Crystal & Symmetry & System & Theory & WF [eV] \\
\hline
BaMg2AgZn & I4mm & (100) surface, 6.8 Å film & MS0 & 3.1 \\